Computed values

Within HSE06, a (101̄)-oriented surface of Ba₂Sb₃ in P2₁/c (top layer Sb, then 4 Sb, from the bulk band edges) is found to have an electron affinity of 3.11 eV.
The (010) surface of SnVO(PO4) in P-1 (ending in half a plane of O over V, from the bulk band edges) was studied in r2SCAN+U, where its electron affinity equals 4.32 eV.
Within r2SCAN, a (010)-oriented surface of triclinic Ag₂Mo₂O₇ (top layer O, then O and Ag, from the bulk band edges) is found to have an electron affinity of 5.27 eV.
Within HSE06, a (112)-oriented surface of AgBiO₈W₂ in I4̄ (top layer O, then 2 O, from the bulk band edges) is found to have an electron affinity of 3.98 eV.
Within r2SCAN, a (100)-oriented surface of Ga₂GeO₄ in Ama2 (top layer a half-occupied layer of GeO, then O, from the bulk band edges) is found to have an electron affinity of 3.22 eV.
A (010)-oriented surface of GaLaOS₂ in Pbcm (top layer S, then La, from the bulk band edges) was studied in HSE06, where its electron affinity equals 3.38 eV.
Within r2SCAN, the (010) surface of Sc2Ti2O7 in C2/m (ending in Sc over 2 O, from the bulk band edges) is found to have an electron affinity of 2.84 eV.
Within HSE06, a (101̄1)-oriented surface of ilmenite-type GeO₃Zn (top layer O, then Ge, from the bulk band edges) is found to have an electron affinity of 4.75 eV.